Simulation summary

PBEsol on r2SCAN+rVV10 geometries run on isolated GaN(0001) slab of 6 cation planes built from the P6_3mc wurtzite phase, 2×2 cell, 1 N³⁻ added on the positive face and 1 N³⁻ removed from the negative face per 35 Å² cell (remark: not checked against measurements; unsure, as the film's gap is nearly or fully closed in r2SCAN+rVV10) finished: γ_surf (mean of both faces) = 2.65 J/m², E − E_bulk(wurtzite, P63mc) = 483.4 meV per cation, energy change relative to the bare film per pair of surface charges added (negative = favorable) = -1.926 eV, difference in vacuum energy level, positively poled face minus negatively poled face = -1.01 eV
r2SCAN on r2SCAN+rVV10 geometries run on HfO2(-111) (monoclinic, hydroxylated, 2.3 terminal OH + 2.3 bridging OH + 2.3 H2O per nm²), Hf atom (in C6H19HfN3; bonded to 3 N, and to 3 O of the surface) of reacted Hf(NMe2)4 (split into C6H19HfN3 (with H from the slab, on Hf and O) and C2H7N (with H from the slab, with no bond to the surface)), at a coverage of 0.76/nm² (remark: other products may be lower) finished: Bader atomic charge q(Hf) in the electronic ground state = 2.52 e, QTAIM charge of Hf in the presence of the core hole, including the hole's charge = 2.58 e, Bader electrons gained by the adsorbate upon core-hole creation (overestimates the charge transfer) = 0.41
RPBE//rev-vdW-DF2 run on the reaction Al(CH3CH(CH2)CH3)3Cl* + Co(tmeda)Cl* → Co(CH3CH(CH2)CH3)(tmeda)Cl* + Al(CH3CH(CH2)CH3)2Cl* on Al/Co-terminated CoAl(110), tmeda: tetramethylethylenediamine (remark: this method puts whole depositions too far uphill; a bond is so stretched that an adsorbate may be little more than its pieces) finished: reaction energy with each species adsorbed separately = -0.36 eV
r²SCAN run on Cu2O (space group Pn-3m), Na on Cu's site next to a vacancy of Cu, charge -1 (remark: such values missed their lab check, which had only other elements) finished: average change in copper 2p binding energy from its perfect-crystal value for 4 atoms 2.8 Å from the defect center (initial-state approximation) = -0.49 eV, average change in copper 2p binding energy from its perfect-crystal value for 4 atoms 3.3 Å from the defect center (initial-state approximation) = -0.55 eV, average change in copper 2p binding energy from its perfect-crystal value for 4 atoms 3.9 Å from the defect center (initial-state approximation) = -0.46 eV
r2SCAN on HSE06 geometries run on aluminum nitride, Si_Al-Ti_Al complex, charge +1, spin 1/2, about C1 symmetry, nucleus: Al with 4 N at 1.88 to 1.90 Å, 3.02 Å from the atom with the most spin (remark: the isotropic part lacks core polarization) finished: isotropic ²⁷Al HFCC = 16.9 MHz, ²⁷Al anisotropic hyperfine constant b (A∥ = a + 2b) = 0.67 MHz
LDA run on boron- and fluorine-doped TiO2 anatase (1 B in place of titanium and 1 F in place of oxygen in 16 formula units), stress-free P1 structure, lowest-energy arrangement identified, parent anatase axes, a ≤ b (remark: the same calculation in r2SCAN+rVV10 missed its lab check; the cell is polar, so this may be a frozen ferroelectric's response) finished: a-axis soft-mode frequency = 259 cm-1, soft-mode frequency (E ∥ b) = 255 cm-1, c-axis soft-mode frequency = 341 cm-1, relative contribution of the soft mode to the lattice dielectric constant along a = 0.26, Δε_soft/ε_ion along b = 0.35, ratio of the soft-mode dielectric strength to the ionic permittivity along c = 0.20
PBEsol run on Sr-substituted rutile TiO2 (12-f.u. supercell, 1 Sr_Ti, 1 oxygen vacancy), lowest-energy ordering found, stress-free lattice, symmetry P1, ideal rutile axes chosen so that a ≤ b, single domain, mechanically clamped response at 0 K (remark: the same calculation in r2SCAN+rVV10 missed its lab check; the rutile cell is probably only metastable; the rutile cell is partly reconstructed; the rutile cell can't hold a distortion that may lower it; the cell is polar, so this may be a frozen ferroelectric's response; undoped rutile TiO2 comes out much too soft) finished: isotropic average of the static dielectric tensor = 64.0, static k-value in the a direction = 59.1, static εr along b = 67.9, static dielectric constant along c = 65.0
HISS run on interstitial F near the a-HfO2/a-InGaZn4O7 interface, 4.6 Å into the amorphous HfO2 from interface 1, bonded to 2 Hf at charge +1, bonded to 3 Hf at charge -1, Fermi level at the VBM of amorphous InGaZn4O7, against F2 molecules (remark: one site in one model; not checked against measurements) finished: E_f (q = -1) = 0.26 eV